crystal; symmetry; case; theory; calculated band gap [eV]; measured
InBP2; P3m1; -; DFT-PBEsol; 0.00; -
YNiSb; F-43m; +3.6% biaxial strain in the (001) plane; HSEsol; 0.22; -
layered LiRhO2; R-3m; +1.6% uniaxial strain along [11-20]; AM05; 1.30; -
ZnO (zinc oxide); F-43m; -; GW (G0W0@PBE); 1.80; band gap 3.27 eV (zinc blende)